Calculated properties

Q: What does r²SCAN+U give for trigonal TiCoTeO6 (P-31c)?
A: The vibrational contribution to the free energy at 50 K is 73 meV per atom, the vibrational contribution to the free energy at 100 K is 72 meV per atom, the vibrational contribution to the free energy at 200 K is 65 meV per atom, the vibrational contribution to the free energy at 298 K is 51 meV per atom, the vibrational contribution to the free energy at 600 K is -27 meV per atom and the vibrational contribution to the free energy at 1000 K is -185 meV per atom.

Task: estimate the r²SCAN result for rhombohedral MoLaN3 (R3c).
Answer: vibrational contribution to the free energy at 50 K 66 meV per atom, vibrational contribution to the free energy at 100 K 64 meV per atom, vibrational contribution to the free energy at 200 K 53 meV per atom, vibrational contribution to the free energy at 298 K 34 meV per atom, vibrational contribution to the free energy at 600 K -58 meV per atom and vibrational contribution to the free energy at 1000 K -236 meV per atom

Task: estimate the r²SCAN result for MgInGaF6 (P312).
Answer: vibrational contribution to the free energy at 50 K 49 meV per atom, vibrational contribution to the free energy at 100 K 46 meV per atom, vibrational contribution to the free energy at 200 K 31 meV per atom, vibrational contribution to the free energy at 298 K 7 meV per atom, vibrational contribution to the free energy at 600 K -105 meV per atom and vibrational contribution to the free energy at 1000 K -311 meV per atom

Task: estimate the r²SCAN result for Ba2ScRuO6 (Fm-3m).
Answer: vibrational contribution to the free energy at 50 K 57 meV per atom, vibrational contribution to the free energy at 100 K 56 meV per atom, vibrational contribution to the free energy at 200 K 45 meV per atom, vibrational contribution to the free energy at 298 K 27 meV per atom, vibrational contribution to the free energy at 600 K -69 meV per atom and vibrational contribution to the free energy at 1000 K -251 meV per atom